Computed values

compound; case; method; remark; shortest distance from La to F [Å]; mean change in the bond vectors far from the dopants [Å]
slab model of the orthorhombic Pca21 HfO2 (001) surface (free-standing, 6 cation layers); polar axis c, 1×2 cell, with 2 × (OH⁻ added on the positive face and H⁺ added on the negative face), doped with 1 La for Hf and 1 F for O per 52 Å² cell, dopants in the outermost cation layer at the polarization's negative face; r2SCAN+rVV10; not checked against measurements; 2.87; 0.01